Simulation summary

magnesium yttrium telluride MgY2Te4 (R-3m) by HSE06+D3 → lowest ω_opt(Γ) (< 0 if imaginary) 30.84 cm^-1
Sb4Se3 (R-3m), at 3 GPa by optPBE-vdW → lowest ω_opt(Γ) (< 0 if imaginary) 38.29 cm^-1
tungsten aluminum oxide WAlO4 (Cmmm), (010) in-plane biaxial strain of +1.2% by MACE-MPA-0 (machine-learned potential) (remark: doubtful: it relaxed to a cell whose proportions differ from the given one's by over 8%) → lowest ω_opt(Γ) (< 0 if imaginary) 140.6 cm^-1
Sn2GeSe3 (P3m1) by LDA → lowest ω_opt(Γ) (< 0 if imaginary) 37.00 cm^-1
intermetallic BaNiSn3 (I4mm) by HSE06 → lowest ω_opt(Γ) (< 0 if imaginary) 75.52 cm^-1
intermetallic Y5Co4Cu (P4/mmm), at the lattice parameters of Sc5Co4Cu by PBEsol → lowest ω_opt(Γ) (< 0 if imaginary) 55.56 cm^-1
rubidium lithium iridium chloride Rb2LiIrCl6 (I4/m) by HSE06 → lowest ω_opt(Γ) (< 0 if imaginary) 21.67 cm^-1
ordered GeSe0.5Te0.5 (I-42d) by PET-OMat-S (machine-learned potential) → lowest ω_opt(Γ) (< 0 if imaginary) -73.46 cm^-1